Calculated properties

ordered AlSb0.125As0.875 (space group F-43m, no. 216), Gd substitutional on Al (Gd(Al)), an ordered alloy, on the 16e site with 4 As neighbours at a mean 2.48 Å by DD-RSH-CAM -> nearest-neighbour Gd–As distance, charge state 0 2.76 angstrom, displacement of Gd from the lattice site in charge state 0 0.09 angstrom